{"compound": "Ru(0001) surface with a 1/4 ML p(2×2) oxygen adlayer in hcp hollow sites", "system": "surface Ru atom (bonded to O and 9 Ru, and to O of the adsorbate; 1.1 Å below the adsorbate-free surface's top heavy atom) beside the adsorbed product of the step MeOH → OMe* + H* (MeOH dissociates at a bond to H), adsorbed at an areal density of 0.99/nm²", "method": "r2SCAN+rVV10", "remark": "the product may have lower forms", "d_Ru-O [Å]": 2.03, "shortest Ru–Ru bond [Å]": 2.59, "max. Ru-Ru bond distance [Å]": 2.86, "bond length between surface Ru and adsorbate O [Å]": 2.15}